{"formula": "Cl-terminated Si(100)-(2×1) (one Cl per dimer atom)", "case": "one impact of a neutral 50 eV Ar atom, incident at 75° from the normal, on a line that passes 0.97 Å from Cl 1.9 Å above the top and 0.70 Å from Cl 1.9 Å above the top, slab at 0 K, at the moment of the greatest force on the projectile", "xc": "PBEsol on r2SCAN geometries", "remark": "not checked against measurements; one trajectory, not a mean", "potential energy (relative to the slab at rest and the projectile far away) [eV]": 5.80}
{"formula": "cubic Al", "sg": "Fm-3m", "case": "substitutional iodine impurity (IAl)", "xc": "LAK + defect scattering theory", "residual resistivity in the dilute limit [μΩ cm per at.%]": 3.89}
{"formula": "a-InGaZnO (In:Ga:Zn = 2:1:3)", "case": "Zn atom (bonded to 4 O; 2.44 Å from the defect) at an O vacancy holding one H (charge +1; as H on metal; the missing O was bonded to 2 In and 2 Zn; nearest metals In at 1.9 Å, Zn at 1.9 Å, In at 2.4 Å, Zn at 2.4 Å and Zn at 3.7 Å)", "xc": "HSE06 on r2SCAN geometries", "remark": "such values missed their lab check; a learned potential made the glass", "quadrupole coupling C_Q of ⁶⁷Zn [MHz]": 19.7}
{"formula": "β-Ga2O3", "sg": "C2/m", "case": "Zr on Ga's site, octahedral Ga site, charge +1, no free-carrier scattering, 1e20 defects/cm³, averaged over directions", "xc": "HSE06 (partly with r2SCAN force constants) + T-matrix and Boltzmann transport", "remark": "the same calculation in r2SCAN missed its lab check on dopants that give free carriers; the defect's scattering is probably a little low", "lattice thermal conductivity at 300 K (with only the defect's force-constant change) [W/(m K)]": 14.9}
{"formula": "cerium-doped ZrO2 in the polar Pca2_1 phase, Ce on 6.25% of cation sites", "case": "(001)-oriented film, ε = -2% (biaxial), one Zr30Ce2O64 special quasirandom structure, monodomain, x1 along the long cell axis, x3 along P referenced to fluorite", "xc": "r2SCAN+rVV10", "remark": "not checked against measurements", "piezoelectric constant e33 [C/m²]": -1.11, "piezoelectric constant e31 [C/m²]": -0.83, "piezoelectric constant e32 [C/m²]": -1.99, "piezoelectric constant e15 [C/m²]": -0.02, "piezoelectric constant e24 [C/m²]": 0.86}
{"formula": "gas-phase reaction Zn(C2H5)I → Zn(C2H5) + I", "xc": "optB88-vdW//PBE0-D3(BJ)", "remark": "not checked against measurements", "reaction enthalpy at 298 K [kJ/mol]": 308.7}
{"formula": "BCl3 on the (110) surface of tungsten", "xc": "optB88-vdW//rev-vdW-DF2", "remark": "the same calculation in rev-vdW-DF2 missed its lab check", "adsorption energy (negative if bound) [eV]": -2.01, "formation energy (against HCl(g), BH3(g) and H2(g)) [eV]": -4.43}
{"formula": "a-InGaZnO (In:Ga:Zn = 3:1:2)", "case": "O atom (bonded to 3 In and 1 Zn; 3.53 Å from the defect) at interstitial H (charge -1; as a hydroxyl; nearest metals In at 2.6 Å, In at 2.6 Å, Ga at 2.7 Å, Zn at 2.8 Å and In at 3.1 Å)", "xc": "DFT (r2SCAN)", "remark": "not checked against measurements; a learned potential made the glass; it may ionize in a larger cell; metals trap two of the electrons, and in HSE06 such forms are almost never as stable as charge +1; without the cell's charged background, about 0.2 eV higher per unit of positive charge; with the core hole its sign may differ", "initial-state O 1s binding-energy shift (relative to its element's mean in the defect-free film) [eV]": -0.46, "initial-state O 1s binding-energy shift (relative to the same atom without the defect) [eV]": -0.15}
{"formula": "reaction 49/6 NiAl(s) + Ni(tmeda)Cl2(g) → 11/6 Ni5Al3(s) + 2/3 AlCl3(s) + 2 AlN(s) + 2 C(s) + 4 CH4(g)", "case": "tmeda: tetramethylethylenediamine", "xc": "RPBE//rev-vdW-DF2", "remark": "this method missed its lab check, putting depositions too far uphill", "electronic reaction energy [eV]": -7.10, "reaction free energy with each gas at 1 bar (200 °C) [eV]": -9.17, "reaction free energy with each gas at 1 bar (300 °C) [eV]": -9.52, "reaction free energy with each gas at 1 bar (400 °C) [eV]": -9.86}
{"formula": "MoI2(a) → MoI(a) + I(a) on the Mo(111) facet", "xc": "rev-vdW-DF2", "Mo-I distance in the transition state (breaking bond) [Å]": 4.33, "magnitude of the transition state's imaginary frequency (rigid slab) [cm-1]": 34, "net Bader charge on the adsorbate in the transition state [e]": -0.91, "zero-point correction to the forward barrier [eV]": -0.01}
{"formula": "free-standing ZrO2 slab (parent phase: monoclinic P21/c, orientation: (-111), cation layers: 8)", "case": "O → 2 F substitution, 4 per 44 Å² on each side", "xc": "r2SCAN+rVV10", "remark": "not checked against measurements", "spacing between cation layers 1 and 2 (counted from the surface, mean of both faces) [Å]": 3.315, "spacing between cation layers 2 and 3 (counted from the surface, mean of both faces) [Å]": 3.164, "spacing between cation layers 3 and 4 (counted from the surface, mean of both faces) [Å]": 3.167, "spacing between cation layers 4 and 5 (counted from the surface, mean of both faces) [Å]": 3.163}
{"formula": "a-InGaZnO (In:Ga:Zn = 1:3:2)", "case": "O atom (bonded to 1 In and 3 Zn; 2.70 Å from the defect) at an O vacancy (charge 0; the missing O was bonded to 1 Ga and 3 Zn; nearest metals Zn at 1.4 Å, Ga at 1.6 Å, Zn at 2.0 Å, Zn at 2.0 Å and Ga at 3.1 Å)", "xc": "LAK on r2SCAN geometries", "remark": "such values missed their lab check; a learned potential made the glass; the sign means little, as η is near 1", "quadrupole coupling C_Q of ¹⁷O [MHz]": -2.18}
{"formula": "Al(N(CH3)2)3/RuAl(100) (Al-terminated)", "xc": "RPBE//rev-vdW-DF2", "remark": "the same calculation in rev-vdW-DF2 missed its lab check on binding energies", "harmonic free energy of adsorption at 10 Pa (200 °C) [eV]": 0.43, "harmonic free energy of adsorption at 10 Pa (300 °C) [eV]": 0.75, "harmonic free energy of adsorption at 10 Pa (400 °C) [eV]": 1.07}
{"formula": "the gas-phase dissociation AuCl(PMe3) → AuCl + PMe3", "xc": "B2GP-PLYP-D3(BJ)//ωB97X-D3(BJ)", "remark": "not checked against measurements", "bond dissociation energy at 0 K [eV]": 3.30}
{"formula": "a-SiC:H (42 at.% H, Si40C44H60)", "case": "reaction Si-C + H2 → Si-H + H-C of one molecule with one Si-C bond, at one 1.97 Å bond picked for a low transition state, with the attacked Si bonded to 3 C and 1 Si, and the leaving C to 2 H and 2 Si at angles of 103°, 110° and 130° to the bond", "xc": "rev-vdW-DF2 on r2SCAN+rVV10 geometries", "remark": "the same calculation in r2SCAN+rVV10 missed its lab check on reaction energies; the glass is a bond-switching model", "reaction energy (from the free gas and the empty glass, negative if favourable) [eV]": -0.10}
{"formula": "clean tantalum (110) surface", "case": "butanethiol adsorbed, 1.23 nm² slab cell, gas phase at 10 Pa", "xc": "transition-state theory on r2SCAN+rVV10", "log10 of the equilibrium fractional coverage by the intact molecule, ignoring reactions (250 °C)": 0.0}
{"formula": "an isolated pair of neutral C and P atoms", "case": "lowest electronic state found, relative to the separate atoms", "xc": "scalar-relativistic LDA", "remark": "not checked against measurements", "interaction energy (0.07 Å apart) [eV]": 11617.6, "interaction energy (0.1 Å apart) [eV]": 6888.4, "interaction energy (0.125 Å apart) [eV]": 4841.0, "interaction energy (0.15 Å apart) [eV]": 3581.8, "interaction energy (0.2 Å apart) [eV]": 2175.3, "interaction energy (0.25 Å apart) [eV]": 1425.1}
{"formula": "gaseous WF3(OH)⁻", "case": "doublet, anion of: trifluoro(hydroxo)tungsten", "xc": "ωB97M-V//ωB97X-D3(BJ)", "electronic energy of the quartet relative to the doublet [eV]": 0.29}
{"formula": "diffusion of subsurface F toward the Si-terminated NiSi2(111) surface", "case": "2.0 F/nm², subsurface (≤ 2.58 Å deep) → surface, most stable site of each", "xc": "RPBE + harmonic transition-state theory on rescaled rev-vdW-DF2 geometries and vibrations", "remark": "not checked against measurements; a whole plane shifted sideways, so it may depend on the slab's size; a lower route may have been missed", "log10 of the rate constant in s⁻¹ (200 °C)": 5.0, "log10 of the rate constant in s⁻¹ (300 °C)": 6.4, "log10 of the rate constant in s⁻¹ (400 °C)": 7.3}
{"formula": "gas-phase dissociation SnMe3(NHtBu) → SnMe3 + NHtBu", "xc": "B2GP-PLYP-D3(BJ)//ωB97X-D3(BJ)", "remark": "not checked against measurements", "bond dissociation energy at 0 K [eV]": 3.09}
{"formula": "SiO2(0001) (α-quartz) with a surface hydroxyl density of 9.7 nm⁻² in the form of geminal silanols", "case": "etch step (*O)2Si(OH)2 + COF2(g) → (*O)2SiF(OH) + COF(OH)(g) (COF2 replacing OH), A = 1.44 nm² per surface cell", "xc": "ωB97M-V//r2SCAN+rVV10", "remark": "not checked against measurements", "adsorption energy before reaction (negative if bound) [eV]": -0.33, "reaction energy (from the separated reactants to the separated products) [eV]": -0.47, "reaction energy (from the separated reactants to the adsorbed products, before desorption) [eV]": -1.20, "desorption energy of the gaseous product [eV]": 0.73}
{"formula": "AlCl3* on bixbyite Y2O3(111) fluorinated with 3.1 bridging F per nm²", "case": "coverage 0.52 × 10¹⁴ cm⁻², molecular state", "xc": "r2SCAN+rVV10", "remark": "not checked against measurements", "adsorption energy (against half a free Al2Cl6 molecule) [eV]": -2.89}
{"formula": "hexagonal wurtzite GaN with a cation-site Mg fraction of 8.33% and an anion-site O fraction of 8.33%", "case": "zero external stress, random alloy modelled by one Ga44Mg4N44O4 SQS", "xc": "hybrid DFT (HSE06)", "remark": "the same calculation in r2SCAN+rVV10 missed its lab check", "optical permittivity perpendicular to c": 4.89, "optical permittivity along c": 5.02}
{"formula": "tetragonal Ge2Pd2Sr", "sg": "I4/mmm", "case": "structure optimized with r2SCAN", "xc": "PBEsol + Boltzmann transport with a constant relaxation time", "remark": "the same calculation in r2SCAN missed its lab check on Hall coefficients for a constant mean free path", "ordinary weak-field Hall coefficient at 295 K (negative if electron-like) (field along a) [×10⁻¹⁰ m³/C]": 1.68, "ordinary weak-field Hall coefficient at 295 K (negative if electron-like) (field along c) [×10⁻¹⁰ m³/C]": 0.088, "ordinary weak-field Hall coefficient at 295 K (negative if electron-like) (averaged over directions) [×10⁻¹⁰ m³/C]": 1.15}
{"formula": "MoO2I2 + SiH3N(CH3)2 → MoO2(N(CH3)2)I + SiH3I (ligand exchange, gas phase)", "xc": "transition-state theory with Eckart tunneling on ωB97M-V//ωB97X-D3(BJ)", "remark": "not checked against measurements", "log10 of the rate constant in cm³ molecule⁻¹ s⁻¹ (100 °C, high-pressure limit)": -21.8, "log10 of the rate constant in cm³ molecule⁻¹ s⁻¹ (200 °C, high-pressure limit)": -20.6, "log10 of the rate constant in cm³ molecule⁻¹ s⁻¹ (300 °C, high-pressure limit)": -19.8, "log10 of the rate constant in cm³ molecule⁻¹ s⁻¹ (400 °C, high-pressure limit)": -19.2}
{"formula": "wurtzite AlN", "case": "nitrogen-on-aluminum antisite (NAl), N↑ − N↓ equivalent to 1 μB at q = +1 and 0 μB at q = 0", "xc": "hybrid DFT (HSE06)", "remark": "such values missed their lab check", "relaxation energy (charge +1, from the geometry of charge 0) [eV]": 1.51, "Huang Rhys factor (charge +1, from the geometry of charge 0)": 24, "effective phonon energy (charge +1, along the +1/0 configuration coordinate) [meV]": 58, "relaxation energy (charge 0, from the geometry of charge +1) [eV]": 0.93, "Huang Rhys factor (charge 0, from the geometry of charge +1)": 12, "effective phonon energy (charge 0, along the +1/0 configuration coordinate) [meV]": 68}
{"formula": "t-phase Hf0.5Zr0.5O2 (space group P42/nmc) with 3.12 cation% Ti", "case": "zero external stress, random alloy modelled by one Zr16Hf15TiO64 SQS", "xc": "DFT (LDA)", "remark": "the same calculation in r2SCAN+rVV10 missed its lab check", "energy relative to the polar Pca21 phase [meV per formula unit]": 34.2}
{"formula": "solid In(dmap)2(Me)", "case": "molecular crystal, space group P-1, 2 formula units per primitive cell, hypothetical packing copied from the Ga analogue", "xc": "PBE0-D4//rev-vdW-DF2", "remark": "the same calculation in rev-vdW-DF2 missed its lab check on differences between like compounds", "static sublimation energy (no vibrations) [kJ/mol]": 94.8, "sublimation enthalpy at 298 K (estimated as the static energy minus 2RT) [kJ/mol]": 89.9, "D4 dispersion part of the static sublimation energy [kJ/mol]": 98.1}
{"formula": "surface reaction TaHF4* + H* → TaF4* + H2* on the Al-terminated Al3Ta(110) surface", "xc": "harmonic transition-state theory on optB88-vdW//rev-vdW-DF2", "remark": "the same calculation in rev-vdW-DF2 missed its lab check on barriers", "log10 of the forward rate constant in s⁻¹ (200 °C, per site at unit coverages)": 5.3, "log10 of the forward rate constant in s⁻¹ (300 °C, per site at unit coverages)": 6.7, "log10 of the forward rate constant in s⁻¹ (400 °C, per site at unit coverages)": 7.6, "log10 of the backward rate constant in s⁻¹ (300 °C, per site at unit coverages)": 4.0}
{"formula": "Si–O bond cleavage in Si(OH)F2-OSiH3 (SiO2 cluster model) by HO2⁻ in aqueous solution with the anion's O–O bond left intact", "case": "extra explicit waters: 3, etchant: 1 M, mechanism: associative", "xc": "ωB97M-V/C-PCM//B3LYP-D4", "remark": "this method missed its lab check", "Gibbs energy of the third intermediate relative to the separated reactants (adduct, 25 °C) [kJ/mol]": 6.3, "Gibbs energy of the fourth transition state relative to the separated reactants (Si-O breaks, 25 °C) [kJ/mol]": 6.0, "Gibbs energy of the product complex relative to the separated reactants (25 °C) [kJ/mol]": -34.3}
{"formula": "3C-CSi", "sg": "F-43m", "case": "silicon–carbon divacancy (VSi–VC), 3C polytype, charge 0, spin 1, about C3v symmetry, nucleus: Si with 4 C at 1.88 to 1.89 Å, 4.72 Å from the atom with the most spin, mean of 3 alike", "xc": "hybrid DFT (HSE06)", "remark": "the isotropic part lacks core polarization", "principal ²⁹Si hyperfine value (smallest in size) [MHz]": 0.71, "principal ²⁹Si hyperfine value (middle in size) [MHz]": 0.88, "principal ²⁹Si hyperfine value (largest in size) [MHz]": 1.01}
{"formula": "HfO2", "sg": "Pca21", "case": "interstitial H, in its lowest form at each charge", "xc": "DD-r2SCAN", "remark": "not checked against measurements", "transition level above valence band (+1/-1) [eV]": 4.47, "pressure coefficient of the transition level's height above the valence band (+1/-1) [meV/GPa]": 6, "pressure coefficient of the transition level's depth below the conduction band (+1/-1) [meV/GPa]": 6}